At the HSE level, a neutral Hf-on-Ta antisite (site 5 of 5) in HfTa7C8 [P2/m] (32-atom cell) shows a N(E) within ~0.4 eV of EF of 0.245 states/eV per atom.
At the GGA-PBEsol level, intermetallic Hf5Mn4Ru (110) [P4/mmm] (4.4 Å film) shows a N(E) within ~0.2 eV of EF of 1.132 states/eV per atom, a spin polarization near the Fermi level of -34.34 % and a highest spin magnetic moment among all atomic sites of 2.203 Bohr magnetons.
At the TM level, MgScAu2Si2 (magnesium scandium gold silicide) [P-6m2] shows a N(E) within ~0.2 eV of EF of 0.310 states/eV per atom.
At the GW (G0W0 from r2SCAN) level, a two-dimensional (2D) nanosheet of strontium iodide [R-3m] (2 layers) shows a computed band-gap energy of 6.78 eV.
At the HSE level, a neutral Ga-on-Al antisite (site 2 of 5) in GaAl5P3As3 [Pm] (24-atom cell, from the pure elements) (remark: doubtful: it includes the strain energy of another functional's geometry) shows a defect formation enthalpy ΔHf of 0.37 eV.
According to r2SCAN+D4, a (11-20) slab of CaAg2Se2 (calcium silver selenide) [P-3m1] (6.4 Å film) has a conduction band minimum below the vacuum level of 3.57 eV.
According to r²SCAN, a neutral Pd vacancy defect (Vac_Pd) (site 1 of 4) in intermetallic Ca2MnPd9 [P4/mmm] (24-atom cell) has a N(E) within ~0.4 eV of EF of 0.669 states/eV per atom, a spin polarization near the Fermi level of -4.93 %, a total magnetization of the cell of 9.855 Bohr magnetons and a highest spin magnetic moment among all atomic sites of 4.255 Bohr magnetons.
At the SCAN level, LiNbO3-type magnesium metastannate (11-20) (10.5 Å film) shows a conduction band minimum below the vacuum level of 5.38 eV.
At the LDA level, intermetallic Sc3AgIn2 (10-10) [P-3m1] (8.5 Å film) (remark: doubtful: it includes the strain energy of another functional's geometry) shows a surface energy per unit area of 1.44 J/m2.
At the GGA-PBEsol level, ordered Hf0.75Ti0.25C [Pmmm] shows a N(E) within ~0.4 eV of EF of 0.151 states/eV per atom.
According to r²SCAN, neutral antisite Pt on the Zr sublattice (Pt_Zr) in intermetallic Zr3Ti2Pt3 [P63/mcm] (32-atom cell) has a N(E) within ~0.4 eV of EF of 0.909 states/eV per atom.
According to GGA-PBEsol, a neutral C interstitial in YRu2GeC [Cmcm] (30-atom cell) has a N(E) within ~0.4 eV of EF of 0.486 states/eV per atom.
At the r2SCAN+SOC level, intermetallic TaNb2Ru5 (100) [Pbam] (10.8 Å film) shows a computed band-gap energy of 0.00 eV.
According to r²SCAN, intermetallic MgPd9Cu2 [P4/mmm] has an a-axis lattice constant of 3.874 Å and a unit cell dimension c of 11.57 Å.
At the HSE level, the (10-10) surface of Pb4Cd2Se5Te [P-3m1] (11.0 Å film) shows a computed band-gap energy of 1.32 eV.
At the r²SCAN level, In substituting for Hg in MgHgZn2S4 [I-42m] (1 in 4) shows an a-axis lattice constant of 5.566 Å, a unit cell dimension c of 11.38 Å, a mean dopant–neighbour distance over the 4 closest atoms of 2.614 Å and a relative change in volume per atom of 1.150 %.
According to GGA-PBEsol, Co at the Ni position (Co_Ni) in intermetallic Sc3PdNi2 [P4/mmm] (1 in 8) has a ΔE_sub of 0.27 eV.
At the optB88-vdW level, a (001) slab of ZrMoSi (zirconium molybdenum silicide) [Pnma] (8.2 Å film) shows a computed band-gap energy of 0.00 eV.
According to PET-OMAD-S (machine-learned potential), a neutral C vacancy defect (Vac_C) (site 1 of 3) in Hf5ZrC6 (hafnium zirconium carbide) [P-3m1] (36-atom cell, from the pure elements) has a defect formation enthalpy ΔHf of 1.14 eV.
At the HSE level, Pb8Se3Te2S3 [P2/m] shows an energy at which optical absorption first reaches 10 per micrometre of 1.710 eV, a spectral reflectance at 589 nm of 49.42 %, an index of refraction at 589 nm of 5.459, an optical constant k at λ = 589 nm of 1.204, an index of refraction at 193 nm of 0.841 and an optical constant k at λ = 193 nm of 1.470.
According to LDA, a (101)-oriented slab of intermetallic NbIr (about 9 Å thick, with Ta for the outermost Nb) has a N(E) within ~0.2 eV of EF of 0.859 states/eV per atom.
According to r²SCAN, a (100) slab of YPdAs (yttrium palladium arsenide) [Pnma] (10.4 Å film) has a surface energy per unit area of 1.46 J/m2.
At the LDA level, a (11-20)-oriented slab of In3Te2 (indium telluride) (about 9 Å thick, with Sc for the outermost In) shows an ionization potential of 4.27 eV.
At the HSE level, Hf7Ta [Im-3m] shows a V/N of 21.9 Å3/atom.
According to HSE, a sheet of SnPtSe4 [C2/m] (1 layer) has a conduction band minimum below the vacuum level of 4.47 eV.
At the r2SCAN+D3(BJ) level, a two-dimensional (2D) nanosheet of Nb3SBr7 [P3m1] (2 layers) shows a computed band-gap energy of 0.15 eV.
According to GGA-PBEsol, B at the C position (B_C) in V3Al2C (vanadium aluminum carbide) [P4132] (25% B) has a N(E) within ~0.4 eV of EF of 0.533 states/eV per atom.
At the PET-OMat-S (machine-learned potential) level, Mo3RuN4 (molybdenum ruthenium nitride) [P-6m2] shows a bulk modulus B of 322 GPa.
According to MACE-MPA-0 (machine-learned potential), a (100) slab of YbAu2Si2 (ytterbium gold silicide) [I4/mmm] (8.5 Å film) has a surface energy per unit area of 0.91 J/m2.
According to HSEsol, intermetallic Co3Ni8 [C2/m] has a net magnetic moment μ of 1.11 μ_B/atom.
At the HISS level, a two-dimensional (2D) nanosheet of ordered In0.5Ga0.5Se0.5Te0.5 shows a computed maximum bandgap in the neighbourhood of the Fermi energy of 1.603 eV and a computed energy of the lowest unoccupied state relative to the highest occupied state of 1.603 eV.
According to HSE, Fe5Co4Pd [P4/m] (remark: doubtful: it includes the strain energy of another functional's geometry) has a ΔHf of -0.38 eV per atom.